First-principles data

With ωB97M-V//ωB97X-D3(BJ), we obtain for gaseous MoCp2(NH2)2 (name: diamidobis(cyclopentadienyl)molybdenum) (remark: a ground state's spin is unsure) a C 2p character of the excess-electron orbital in the relaxed anion of 16 %.
With ωB97M-V//ωB97X-D3(BJ), we obtain for gaseous Mn(OH)(acac) (name: (acetylacetonato)(hydroxo)manganese) (remark: spin-contaminated) a C 2p character of the excess-electron orbital in the relaxed anion of 61 %, an O 2p character of the excess-electron orbital in the relaxed anion of 18 %, a H 1s character of the excess-electron orbital in the relaxed anion of 9 %, a Mn 3d character of the excess-electron orbital in the relaxed anion of 7 %, an added-electron orbital character not attributable to occupied free-atom shells (geometry-optimized anion) of 5 % and an rms radius of the added electron's orbital at the anion equilibrium geometry of 2.1 Å.